Simulation summary

Calculations on the reaction NH3* → NH2* + H* on Ru(0001) precovered with 1.9 acac per nm² (1.59 nm² cell, acac: acetylacetonate) with harmonic transition-state theory on rev-vdW-DF2 (remark: this method missed its lab check on clean surfaces' barriers; the barrier may be too high, as the path starts above the reactants' lowest state; any barrier to entering the layer is left out) yield a log10 of the reaction probability per collision from the gas (300 °C, if the layer doesn't block it) of -2.9.
Calculations on one Mg atom on free-standing monolayer 1T-TiS2 with one S vacancy in the upper face with rev-vdW-DF2 on r²SCAN+rVV10 geometries (remark: not checked against measurements; a trap on the path costs more to leave; assumes that the spin changes freely) yield a barrier to pass through the sheet from where it lands (from above) of 1.62 eV and a barrier to pass through the sheet from where it lands (from below) of 2.11 eV.
With PBEsol, we obtain for Si_Ni-V_Ni pair in cubic nickel silicide (Ni$_3$Si) (space group Pm$\bar{3}$m) (remark: the same calculation in r2SCAN missed its lab check on diffusion in compounds) a migration barrier of 1.03 eV and an activation energy of diffusion, formation plus migration (stoichiometric crystal at 300 °C) of 3.66 eV.
Calculations on NMe3 adsorbed on amorphous SiO2 with 4.1 OH per nm² (not dissociated, surface concentration 0.69E14 cm-2) with ωB97M-V//r²SCAN+rVV10 (remark: the same calculation in r2SCAN+rVV10 missed its lab check; one small patch, and a learned potential made the glass; the surface is metastable, as it has a lower form; at best metastable, as a reacted form is lower in r2SCAN+rVV10) yield an adsorption energy (negative if bound) of -0.88 eV.
Calculations on interstitial Ca in amorphous Ta$_2$O$_5$ (q = +2, mean over supercells) with PBEsol on r²SCAN geometries (remark: not checked against measurements; a learned potential made the glass) yield a barrier to migrate 10 Å from its lowest site of 2.39 eV.
With ωB97M-V//ωB97X-D3(BJ) (ωB97X-V for some structures), we obtain for the gas-phase silylation Ru(Me-amd)2(CO)2 + SiH4 → Ru(Me-amd)(SiH3)(CO)2 + HMe-amd (HMe-amd: N,N'-dimethylacetamidine, Me-amd: N,N'-dimethylacetamidinate) (remark: not checked against measurements) a reaction enthalpy at 298 K of 6.2 kJ/mol, a Gibbs energy of reaction at 100 °C and 1 bar of -14.0 kJ/mol, a Gibbs energy of reaction at 200 °C and 1 bar of -20.7 kJ/mol, a Gibbs energy of reaction at 300 °C and 1 bar of -27.7 kJ/mol and a Gibbs energy of reaction at 400 °C and 1 bar of -34.8 kJ/mol.
With CCSD(T)//ωB97X-D3(BJ), we obtain for gaseous Zr(OH)2 (name: dihydroxozirconium) (remark: not checked against measurements; a ground state's spin is unsure) an adiabatic ionization energy of 6.15 eV, a vertical electron affinity of 0.64 eV and an adiabatic electron affinity of 0.73 eV.
Calculations on Cp adsorbed on Al/Ni-terminated NiAl(110) precovered with 12.2 Al per nm² (cell cross-section 1.64 nm^2) with optB88-vdW//rev-vdW-DF2 (remark: the same calculation in rev-vdW-DF2 missed its lab check on clean surfaces; the clean surface's cell may differ in width) yield a change in adsorption energy from the clean surface (positive if weaker) of -0.53 eV.
Calculations on the Mn–Sb pair (neutral atoms, isolated) (lowest-lying state found, measured from the free-atom dissociation limit) with scalar-relativistic r²SCAN (remark: not checked against measurements) yield an interaction energy (0.3 Å apart) of 8105.1 eV, an interaction energy (0.35 Å apart) of 5470.7 eV, an interaction energy (0.4 Å apart) of 3832.2 eV, an interaction energy (0.45 Å apart) of 2772.3 eV, an interaction energy (0.5 Å apart) of 2026.7 eV and an interaction energy (0.6 Å apart) of 1086.7 eV.
Calculations on gaseous BOF (name: fluorooxoboron) with binary-encounter-Bethe (BEB) theory on Hartree-Fock orbitals with an ωB97M-V threshold (remark: not checked against measurements) yield a total electron-impact ionization cross section at 15 eV of 0.153 Å², a total electron-impact ionization cross section at 20 eV of 0.680 Å², a total electron-impact ionization cross section at 30 eV of 1.82 Å², a total electron-impact ionization cross section at 50 eV of 3.06 Å², a total electron-impact ionization cross section at 70 eV of 3.56 Å² and a total electron-impact ionization cross section at 100 eV of 3.76 Å².
Calculations on a Ga atom (in C2H5Ga; bonded to C, and to 2 Ni of the surface) of reacted GaEt3 (split into C2H5Ga (on Ni) and 2 × C2H5 (on Si)) on clean (010)-oriented NiSi surface (Pnma convention, b shorter than a and c) (θ = 0.89 nm⁻²) with r²SCAN ΔSCF on r²SCAN+rVV10 geometries (remark: its lab check passed, but had no case like this; the thin slab distorts; the surface is metastable, as it has a lower form; its calibration, in a metal, may not carry over; other products may be lower) yield a core-level Ga 2p3/2 binding energy (from the Fermi level, calibrated to one measured line) of 1116.63 eV.
Calculations on H_i in a-In-Ga-Zn-O (In:Ga:Zn = 5:1:6) (E$_F$ at CBM, ½H$_2$ as reference state, 162-atom structure no. 2) with HSE06 (remark: a learned potential made the glass; not checked against measurements) yield a formation energy at the most stable site (charge +1) of -1.13 eV and a formation energy at the most stable site (charge -1, counting only the hydride at -1) of 0.59 eV.
Calculations on an In atom (with a share of the trapped electrons; neighbours O at 2.04, 2.10, 2.29 and 2.37 Å; nearest metal Ga at 2.59 Å; 1.54 Å from the defect) at an O vacancy (charge 0; the missing O was bonded to 3 In and 1 Ga; nearest metals In at 1.5 Å, Ga at 1.8 Å, In at 2.6 Å, In at 2.7 Å and Ga at 3.2 Å) in amorphous InGaZnO4 of low density (5.53 g/cm³) with HSE06 ΔSCF on r²SCAN geometries (remark: not checked against measurements; a learned potential made the glass; includes a lasting rearrangement of the glass) yield a core-level In 3d binding-energy shift (relative to its element's mean in the defect-free film) of 0.01 eV.
With binary-encounter-Bethe (BEB) theory on Hartree-Fock orbitals with an ωB97M-V threshold, we obtain for gaseous CaS (name: calcium monosulfide) (remark: not checked against measurements) a total electron-impact ionization cross section at 50 eV of 12.8 Å², a total electron-impact ionization cross section at 70 eV of 11.7 Å², a total electron-impact ionization cross section at 100 eV of 10.2 Å², a total electron-impact ionization cross section at 200 eV of 6.89 Å², a total electron-impact ionization cross section at 500 eV of 3.60 Å² and a total electron-impact ionization cross section at 1000 eV of 2.07 Å².
With r²SCAN+rVV10, we obtain for an unsupported 8-cation-layer (110) slab cleaved from ferroelectric o-ZrO$_2$ (Pca21) (polar axis along c, 3 O per surface replaced by 2 F each, per 37 Å² cell) (remark: not checked against measurements; it may have no barrier to the lower form; only metastable) a change from the bulk in the spacing between cation layers 7 and 8 (counted from the face with the higher vacuum level) of 4.5 %.
Calculations on the reaction Hf(NMe2)* + F* + Ga(NMe2)3(g) → Hf(NMe2)2* + GaF(NMe2)2(g) at a top Hf atom (originally bonded to 6 F) on HfF4(100) (1.52 nm² cell) with ωB97M-V//r²SCAN+rVV10 (remark: not checked against measurements; a state may be metastable) yield a reaction energy of the ligand's uptake of 0.22 eV.
Calculations on a boron-on-tellurium substitution (BTe) in 2H-MoTe$_2$ (space group P6$_3$/mmc) with r²SCAN+rVV10 with HSE06 band edges yield a transition level above valence band (0/-1) of 0.44 eV and a transition level below conduction band (0/-1) of 0.75 eV.
With DD-RSH-CAM, we obtain for a tin-on-gallium substitution (SnGa) in zinc-blende GaP (space group F$\bar{4}$3m) a distance from the Sn atom to its nearest neighbour, P (charge +1) of 2.47 Å, a displacement of the Sn atom from the lattice site (charge +1) of 0.03 Å, a distance from the Sn atom to its nearest neighbour, P (charge 0) of 2.50 Å, a displacement of the Sn atom from the lattice site (charge 0) of 0.21 Å, a distance from the Sn atom to its nearest neighbour, P (charge -1) of 2.53 Å and a displacement of the Sn atom from the lattice site (charge -1) of 0.84 Å.
Calculations on Hf$_{0.5}$Zr$_{0.5}$O$_2$ with the antipolar Pbca structure (-3% biaxial strain relative to the polar phase's (001) plane, lowest-energy orientation for this phase, one Hf$_{16}$Zr$_{16}$O$_{64}$ SQS cell) with PBEsol (remark: not checked against measurements) yield an energy relative to the polar Pca21 film of -88.2 meV per formula unit.
Calculations on a nitrogen-on-silicon substitution (NSi) in zinc-blende SiGe (an ordered alloy, charge +1, atom: Ge with 1 N at 2.13 Å and 3 Si at 2.45 Å, 2.1 Å from the defect) with r²SCAN ΔSCF (remark: such values missed their lab check; one k-point can split like atoms by about 0.3 eV) yield an initial-state part of the Ge 2p shift (relative to the perfect crystal) of 0.87 eV.
With transition-state theory on r²SCAN+rVV10, we obtain for the reaction O-H* + HfCp2Me2 → O-Hf(C5H5)Me2* + CpH (HfCp2Me2 = bis(cyclopentadienyl)dimethylhafnium) at a full inhibitor layer of bis(dimethylamino)dimethylsilane (bound by SiMe2(NMe2)2 + H* → SiC4H12N* + C2H7N; 1.7 per nm²) on amorphous HfO$_2$ with 6.7×10¹⁴ OH/cm² (1.19 nm² surface unit cell, gas-phase pressure of 10 Pa) (remark: not checked against measurements; an upper limit; from a constrained structure, not a true saddle; includes a rearrangement of the surface; one patch of a glass that a learned potential made; the true top may be higher; with estimated vibrations) a log10 of the prefactor of the reaction from the adsorbed state in s⁻¹ (250 °C) of 11.3 and a log10 of the rate constant of the reaction from the adsorbed state in s⁻¹ (250 °C) of -12.3.
Calculations on the gas-phase dissociative ionization e⁻ + FeCp(NH2) → Fe(NH2) + Cp⁺ + 2 e⁻ with PBE0-D3(BJ)//ωB97X-D3(BJ) (remark: not checked against measurements; a ground state's spin is unsure) yield a thermochemical threshold energy at 0 K of 11.88 eV.
With PBE0-D3(BJ)//ωB97X-D3(BJ), we obtain for the gas-phase dissociation In(allyl)2 → In(allyl) + allyl (remark: not checked against measurements; a structure keeps a stray imaginary mode) a bond dissociation energy at 0 K of 0.30 eV.
With TASK, we obtain for V_O with 2 added H near the a-HfO$_2$/a-InGa$_3$Zn$_2$O$_8$ interface (0.2 Å into the a-HfO$_2$ from interface 1) (remark: one site in one model; the passivant doesn't stay bonded at the defect; the same calculation in HSE06 missed its lab check) a transition level above valence band of amorphous InGa3Zn2O8 (+4/+2) of 2.69 eV.